Calculated properties

We ran r2SCAN ΔSCF on an O atom (neighbours Zn at 1.95 Å (which has 3 O), Zn at 1.95 Å (4 O), Zn at 2.09 Å (5 O), In at 2.10 Å (5 O); 2.7 Å from the defect) at an O vacancy holding two H (charge 0; as two H on metals; the missing O was bonded to 1 In, 1 Ga and 1 Zn; nearest metals Zn at 2.1 Å, In at 2.1 Å, Zn at 2.7 Å, Ga at 3.0 Å and Ga at 3.1 Å) in InGaZnO₄ quenched into the amorphous state at 3 K ps⁻¹ (remark: not checked against measurements; a learned potential made the glass) and found that its oxygen 1s core-level binding energy minus its mean value in the film without defects is -0.58 eV.
We ran PBEsol ΔSCF on r2SCAN+rVV10 geometries on an O atom (in C6H20HfLaN3O2; bonded to 2 H and La; donating an H bond to O) of the adsorbed product of the step La-O-H* + Hf(NMe2)4 → La-O-Hf(NMe2)3* + HNMe2 (earlier: LaCp3 binds at O-H and loses Cp as CpH, then H2O replaces the grafted group's Cp with OH, releasing CpH (twice)) on hydroxylated α-cristobalite SiO₂(101) (single silanols, 4.9 OH/nm²) (coverage 0.61 × 10¹⁴ cm⁻²) (remark: not checked against measurements; the product may have lower forms; less sure, as electrons probably drifted into a level that the hole pulls down) and found that its ΔBE(O 1s) vs. gas-phase H₂O (reference O bonded to 2 H) is -0.51 eV.